{"formula": "hexagonal ordered WS₁.₅Te₀.₅", "sg": "P6̄m2", "case": "P3m1 site ordering, fraction of unlike pairs = 15%", "xc": "PBE+D3(BJ)", "volume [Å³ per atom]": 18.9}
{"formula": "CuO (copper(II) oxide)", "case": "2D sheet", "xc": "MS2", "work function [eV]": 4.67}
{"formula": "L21 Co₂GeNi", "xc": "DFT-PBEsol", "lowest optical phonon at the zone centre (negative if imaginary) [cm⁻¹]": 173.6}
{"formula": "trigonal C₃Mo₂Nb₃Ta", "sg": "P3m1", "xc": "revTPSS", "calculated band gap [eV]": 0.00}
{"formula": "IPZr", "case": "2D sheet, biaxial in-plane strain ε = +2%", "xc": "DFT (LDA)", "electron effective mass [electron masses]": 0.59}
{"formula": "tetragonal FeMo", "sg": "P4/mmm", "xc": "MACE-MPA-0 (machine-learned potential)", "formation energy [eV per atom]": 0.18}
{"formula": "orthorhombic ordered In₀.₅Ga₀.₅P₀.₂₅As₀.₅Sb₀.₂₅", "sg": "Pmm2", "case": "+1.6% axial strain in the [001] direction", "xc": "DFT-PBEsol", "energy relative to the unstrained cell [meV/atom]": 1.169, "uniaxial stress, positive in tension [GPa]": 0.938}
{"formula": "rhombohedral ClK₂PRb₂", "sg": "R3̄m", "xc": "DFT-PBE", "remark": "doubtful", "density of states within about 0.2 eV of the Fermi level [states/eV per atom]": 0.200}
{"formula": "rhombohedral Sb₃ScSe₂Te₄", "sg": "R3m", "xc": "DFT (LDA)", "remark": "doubtful: the gap is so narrow that the bands may be inverted", "electron effective mass [electron masses]": 0.34}
{"formula": "trigonal PtS₄Sn", "sg": "P3̄m1", "xc": "rev-vdW-DF2", "remark": "without LO-TO splitting", "highest zone-center phonon [cm⁻¹]": 338}
{"formula": "monoclinic N₂OSiSn", "sg": "Cc", "xc": "DFT-PBE", "formation energy [eV per atom]": -0.90}
{"formula": "hexagonal AgAl₂Cu", "sg": "P6̄m2", "case": "-1% (0001) biaxial strain", "xc": "PET-MAD-S 1.6 (machine-learned potential)", "remark": "without LO-TO splitting", "highest zone-center phonon [cm⁻¹]": 289}